Computed values

PET-MAD-S 1.6 (machine-learned potential) predicts that molybdenum phosphide in P6̄m2 has a modulus of rigidity (Hill average) of 136.8 GPa, an E_VRH of 333.0 GPa, a C11 of 336.0 GPa, a C12 of 82.98 GPa, a C13 of 128.8 GPa and a C33 of 441.0 GPa.
SevenNet-l3i5 (machine-learned potential) predicts that ScCu2AlO4 in P-3m1 has a modulus of rigidity (Hill average) of 50.64 GPa, an E_VRH of 136.3 GPa, a C11 of 199.5 GPa, a C12 of 83.95 GPa, a C13 of 98.09 GPa and a C33 of 465.8 GPa.
PBE predicts that SiGe in Imm2 (lattice fixed to that of SiSn) has a modulus of rigidity (Hill average) of 30.48 GPa, an E_VRH of 55.88 GPa, a longitudinal sound velocity vl (polycrystalline) of 4.459 km s⁻¹, a speed of sound (shear waves, polycrystal) of 3.272 km s⁻¹ and a ΘD (elastic) of 340.3 K.
MACE-MPA-0 (machine-learned potential) predicts that Co₃Ti₃Ge₂Si in P6̄2m has a modulus of rigidity (Hill average) of 71.10 GPa, an E_VRH of 188.7 GPa, a C11 of 256.7 GPa, a C12 of 119.3 GPa, a C13 of 162.7 GPa and a C33 of 237.0 GPa.
SevenNet-l3i5 (machine-learned potential) gives AlGa₄InAs₆ in P3m1 a modulus of rigidity (Hill average) of 27.51 GPa, an E_VRH of 70.78 GPa, a C11 of 93.21 GPa, a C12 of 37.34 GPa, a C13 of 32.55 GPa and a C33 of 105.8 GPa.
SevenNet-0 (machine-learned potential) gives Hg5Se2Te3 in Cm a modulus of rigidity (Hill average) of 8.05 GPa, an E_VRH of 22.43 GPa, a polycrystalline Poisson's ratio ν (Hill average) of 0.394, a longitudinal sound velocity vl (polycrystalline) of 2.490 km s⁻¹, a speed of sound (shear waves, polycrystal) of 1.041 km s⁻¹ and a ΘD (elastic) of 107.7 K.
PET-OMAD-S (machine-learned potential) predicts that PbGe₇ in P3m1 has a modulus of rigidity (Hill average) of 28.06 GPa, an E_VRH of 71.85 GPa, a C11 of 92.90 GPa, a C12 of 37.54 GPa, a C13 of 29.04 GPa and a C33 of 114.3 GPa.
PBEsol predicts that SnBaP₂O₈ in P3̄m1 has a modulus of rigidity (Hill average) of 41.02 GPa, an E_VRH of 104.4 GPa, a C11 of 182.4 GPa, a C12 of 76.41 GPa and a C13 of 35.73 GPa.
SevenNet-l3i5 (machine-learned potential) predicts that V₂HfC₃ in C2/m has a modulus of rigidity (Hill average) of 153.5 GPa and an E_VRH of 387.1 GPa.
PBEsol predicts that HfSi₇C₈ in Pm has a modulus of rigidity (Hill average) of 125.7 GPa, an E_VRH of 313.4 GPa, a polycrystalline Poisson's ratio ν (Hill average) of 0.247, a longitudinal sound velocity vl (polycrystalline) of 9.159 km s⁻¹ and a speed of sound (shear waves, polycrystal) of 5.309 km s⁻¹.
LDA predicts that BiSrO₂Cl in Cmcm has a modulus of rigidity (Hill average) of 21.69 GPa and an E_VRH of 57.29 GPa.
PET-OMat-S (machine-learned potential) predicts that In4PAsSb2 in Pmm2 has a modulus of rigidity (Hill average) of 21.53 GPa, an E_VRH of 55.35 GPa, a polycrystalline Poisson's ratio ν (Hill average) of 0.286, a Vickers hardness (empirical model) of 3.250 GPa, a longitudinal sound velocity vl (polycrystalline) of 3.704 km s⁻¹ and a speed of sound (shear waves, polycrystal) of 2.029 km s⁻¹.
MACE-MPA-0 (machine-learned potential) predicts that ThAl2 in P6/mmm has a modulus of rigidity (Hill average) of 60.12 GPa, an E_VRH of 147.0 GPa, a C11 of 201.9 GPa, a C12 of 53.14 GPa, a C13 of 65.15 GPa and a C33 of 87.30 GPa.
PET-OMat-S (machine-learned potential) gives TaV3O8 in Pmmm a modulus of rigidity (Hill average) of 94.41 GPa and an E_VRH of 247.7 GPa.
SevenNet-l3i5 (machine-learned potential) gives AlIn₂ScN₄ in Cm a modulus of rigidity (Hill average) of 52.92 GPa and an E_VRH of 140.9 GPa.
PET-OMat-S (machine-learned potential) gives Mg4SiGe3 in Amm2 a modulus of rigidity (Hill average) of 17.65 GPa and an E_VRH of 47.15 GPa.
r2SCAN gives wurtzite BeTe in P63mc a modulus of rigidity (Hill average) of 42.24 GPa, an E_VRH of 102.5 GPa, a C11 of 120.7 GPa, a C12 of 34.26 GPa and a C13 of 21.33 GPa.
PET-MAD-S 1.6 (machine-learned potential) gives VNbTi₂N₄ in C2/m a modulus of rigidity (Hill average) of 142.0 GPa and an E_VRH of 362.2 GPa.
PBE gives SnCsClBr₂ in P4/mmm a modulus of rigidity (Hill average) of 9.12 GPa, an E_VRH of 23.84 GPa, a C11 of 44.54 GPa, a C12 of 7.36 GPa and a C13 of 8.41 GPa.
PET-MAD-S 1.6 (machine-learned potential) predicts that Al₂GaSbAs₂ in P3m1 has a modulus of rigidity (Hill average) of 35.00 GPa, an E_VRH of 87.86 GPa, a C11 of 110.1 GPa, a C12 of 36.22 GPa, a C13 of 30.32 GPa and a C33 of 124.4 GPa.
As measured, unstrained TiN (Fm-3m) has a shear modulus of 173 GPa (Brillouin scattering), a Young's modulus of 343 GPa and a Poisson's ratio of 0.22 (ceramic). As measured, unstrained TiN (cubic, Fm-3m) has a C11 of 625 GPa, a C12 of 165 GPa and a C44 of 163 GPa. MACE-MPA-0 (machine-learned potential) predicts that titanium nitride in Fm3̄m (lattice fixed to that of VN) has a modulus of rigidity (Hill average) of 260.0 GPa, an E_VRH of 666.1 GPa, a C11 of 1043 GPa, a C12 of 239.8 GPa, a C44 of 193.0 GPa and a polycrystalline Poisson's ratio ν (Hill average) of 0.281.
GFN1-xTB (tight binding) predicts that AlIn₂P₃ in I4̄m2 has a modulus of rigidity (Hill average) of 27.84 GPa, an E_VRH of 73.76 GPa, a C11 of 114.6 GPa, a C12 of 41.05 GPa, a C13 of 58.02 GPa and a C33 of 88.55 GPa.
GFN1-xTB (tight binding) predicts that Ge₃C in P6₃mc has a modulus of rigidity (Hill average) of 33.60 GPa, an E_VRH of 89.99 GPa, a C11 of 125.5 GPa, a C12 of 80.65 GPa, a C13 of 58.14 GPa and a C33 of 201.3 GPa.
MACE-MPA-0 (machine-learned potential) gives copper aluminum oxide in P3m1 a modulus of rigidity (Hill average) of 35.54 GPa, an E_VRH of 94.31 GPa, a C11 of 191.5 GPa, a C12 of 94.31 GPa, a C13 of 52.91 GPa and a C33 of 99.54 GPa.
PET-OMat-S (machine-learned potential) gives Nb₂VHfN₄ in P2/m a modulus of rigidity (Hill average) of 120.5 GPa, an E_VRH of 314.6 GPa, a polycrystalline Poisson's ratio ν (Hill average) of 0.305, a longitudinal sound velocity vl (polycrystalline) of 6.861 km s⁻¹, a speed of sound (shear waves, polycrystal) of 3.634 km s⁻¹ and a ΘD (elastic) of 548.5 K.
PET-OMat-S (machine-learned potential) gives AlMo₄C₃ in P6₃/mmc a modulus of rigidity (Hill average) of 116.1 GPa, an E_VRH of 294.7 GPa, a C11 of 358.0 GPa, a C12 of 125.3 GPa, a C13 of 146.4 GPa and a C33 of 365.3 GPa.
LDA predicts that vanadium diiodide in P3̄m1 has a modulus of rigidity (Hill average) of 14.11 GPa, an E_VRH of 35.47 GPa, a C11 of 70.31 GPa, a C12 of 19.96 GPa, a C13 of 11.33 GPa and a C33 of 24.50 GPa.
PET-MAD-S 1.6 (machine-learned potential) gives AlIn₂P₂Sb in I4̄m2 a modulus of rigidity (Hill average) of 28.70 GPa, an E_VRH of 74.49 GPa, a C11 of 104.7 GPa, a C12 of 32.16 GPa, a C13 of 47.57 GPa and a C33 of 87.87 GPa.
SevenNet-0+D3(BJ) (machine-learned potential) gives zirconium germanate in Pmn2₁ a modulus of rigidity (Hill average) of 91.51 GPa and an E_VRH of 239.0 GPa.
MACE-MPA-0 (machine-learned potential) gives TiMoSi2 in P21/m (remark: doubtful: it relaxed to a cell whose proportions differ from the given one's by over 8%) a modulus of rigidity (Hill average) of 77.56 GPa and an E_VRH of 201.6 GPa.
PET-OMAD-S+D3(BJ) (machine-learned potential) predicts that Sn₃Ge₃N₈ in P6̄ has a modulus of rigidity (Hill average) of 56.06 GPa, an E_VRH of 141.3 GPa, a C11 of 160.6 GPa, a C12 of 73.47 GPa, a C13 of 37.54 GPa and a C33 of 277.9 GPa.
PET-OMat-S+D3(BJ) (machine-learned potential) predicts that PtSn₂S₅Se in P3m1 has a modulus of rigidity (Hill average) of 23.90 GPa, an E_VRH of 60.02 GPa, a C11 of 141.5 GPa, a C12 of 42.98 GPa, a C13 of 19.02 GPa and a C33 of 30.70 GPa.